DFT results

Compound	Symmetry	System	Method	Remark	Result
CaClO	C2/m, #12	freestanding sheet, 1L	r2SCAN+D3(BJ)-ATM	-	hole effective mass (harmonic mean over directions) 1.741 m_0
S5SeSr6	C2/m, #12	-	PBEsol	-	hole effective mass (harmonic mean over directions) 0.486 m_0; G_Hill 33.57 GPa; E_VRH 82.81 GPa; Poisson's ratio (Voigt–Reuss–Hill average) 0.233; polycrystalline longitudinal sound velocity 4.971 km s⁻¹
ZrSe2	P63mc	sheet, 2 layers	LDA (VWN)	-	hole effective mass (harmonic mean over directions) 0.167 m_0
Hf4S3Se5	Pm, #6	-	HSE06+D3(BJ)	-	hole effective mass (harmonic mean over directions) 0.289 m_0; ΔE_mix vs. R-3m HfS2 and R-3m HfSe2 3.753 meV/atom
Ga4Se3STe2	Cm	-	r2SCAN	-	hole effective mass (harmonic mean over directions) 0.502 m_0; G_Hill 19.58 GPa; E_VRH 47.43 GPa; ΔE_mix vs. I41md Ga2Se2Te and I41md Ga2S2Te 0.668 meV/atom; Poisson's ratio (Voigt–Reuss–Hill average) 0.211; polycrystalline longitudinal sound velocity 3.368 km s⁻¹
copper molybdenum selenide Cu2MoSe4	I-42m, #121	freestanding sheet, 1L	LDA	-	hole effective mass (harmonic mean over directions) 0.449 m_0
SSe3Sn2Sr2	Cm, #8	-	r2SCAN-L	-	hole effective mass (harmonic mean over directions) 0.143 m_0
Ag4MoWO8	F-43m	-	PBEsol	-	hole effective mass (harmonic mean over directions) 2.173 m_0
barium scandium copper telluride BaScCuTe3	P21/m, #11	-	r2SCAN	-	hole effective mass (harmonic mean over directions) 0.472 m_0
strontium oxide SrO3	Aea2, #41	-	r2SCAN+D3(BJ)	-	hole effective mass (harmonic mean over directions) 2.068 m_0
Al3GaGe4O14	P1, #1	-	PBEsol	-	hole effective mass (harmonic mean over directions) 4.589 m_0; ΔE_mix vs. C2/c Al2Ge2O7 and C2/c Ga2Ge2O7 1.181 meV/atom
barium tin lead telluride BaSnPbTe3	C2/m, #12	-	BLYP	-	hole effective mass (harmonic mean over directions) 0.276 m_0
AlB2BiO6	C2, #5	-	PBEsol	doubtful	hole effective mass (harmonic mean over directions) 2.012 m_0
AsClSe	P63mc, #186	-	rVV10	-	hole effective mass (harmonic mean over directions) 0.733 m_0; G_Hill 17.82 GPa; E_VRH 45.27 GPa; elastic stiffness constant C11 78.52 GPa; elastic stiffness constant C12 27.27 GPa
Lu3InS6	R-3	-	PBEsol	-	hole effective mass (harmonic mean over directions) 1.644 m_0
At2Pb	P63mc, #186	-	r2SCAN+rVV10	-	hole effective mass (harmonic mean over directions) 0.546 m_0
In2PSb	I-42d, #122	-	r2SCAN	-	hole effective mass (harmonic mean over directions) 0.080 m_0
BaHf2PbS8Sr2	Amm2, #38	-	HSE06	doubtful	hole effective mass (harmonic mean over directions) 0.907 m_0
In6As5P	P31m	-	r2SCAN	doubtful: the gap is so narrow that the bands may be inverted	hole effective mass (harmonic mean over directions) 0.065 m_0
MoO12RuSr4Ti2	I4/mmm, #139	-	HSE06	doubtful	hole effective mass (harmonic mean over directions) 4.122 m_0
Al2Ga3P3Sb2	Imm2, #44	-	PBEsol	-	hole effective mass (harmonic mean over directions) 0.257 m_0; G_Hill 40.33 GPa; E_VRH 101.4 GPa; Poisson's ratio (Voigt–Reuss–Hill average) 0.257; theoretical Vickers hardness (Hv, empirical model) 6.090 GPa
GaHgITe	P3m1, #156	-	optB88-vdW	-	hole effective mass (harmonic mean over directions) 0.322 m_0
SeTe3W2	P2/m, #10	-	rVV10	-	hole effective mass (harmonic mean over directions) 1.484 m_0; G_Hill 29.04 GPa; E_VRH 71.03 GPa; Poisson's ratio (Voigt–Reuss–Hill average) 0.223
BrCl3F2SnTl2	C2, #5	-	r2SCAN+rVV10	-	hole effective mass (harmonic mean over directions) 0.757 m_0; ΔE_mix vs. C2/m Tl2SnF2Cl4 and C2/m Tl2SnF2Br4 0.915 meV/atom